Simulation summary

TeSe3O [P1] | strained cells' levels (r²SCAN, without spin-orbit coupling) | electron deformation potential 1.1 eV
Nb2Te9 [P-1] | strained cells' levels (r²SCAN, without spin-orbit coupling) | electron deformation potential 1.3 eV
Cd2 Hg1 S3 [Cc], temperature: 300, bands: hse06, carriers: electrons, doping: 18 | strained cells' levels (r²SCAN, without spin-orbit coupling) | electron deformation potential 4.1 eV
pyrochlore Y$_{2}$Hf$_{2}$O$_{7}$ | strained cells' levels (r²SCAN, without spin-orbit coupling) | electron deformation potential 4.2 eV
S4 Sn3 [C2/m] | strained cells' levels (r²SCAN, without spin-orbit coupling) | electron deformation potential 2.3 eV
SrP2 [P21/c] | strained cells' levels (r²SCAN, without spin-orbit coupling) | electron deformation potential 3.2 eV
Cu1 O2 Rb1 [Cmcm] | strained cells' levels (r²SCAN, without spin-orbit coupling) | electron deformation potential 1.4 eV
Se3 Si1 Tl2 [P-1] | strained cells' levels (r²SCAN, without spin-orbit coupling) | electron deformation potential 0.6 eV
B3 AlSb | strained cells' levels (r²SCAN, without spin-orbit coupling) | electron deformation potential 2.3 eV
Ba3 O4 Zn1 [R-3c] | strained cells' levels (r²SCAN, without spin-orbit coupling) | electron deformation potential 2.1 eV
rhombohedral Bi$_{2}$Te$_{3}$ [R-3m] | strained cells' levels (r²SCAN, without spin-orbit coupling) | electron deformation potential 4.1 eV
Ge1 Se2 [Fdd2] | strained cells' levels (r²SCAN, without spin-orbit coupling) | electron deformation potential 0.9 eV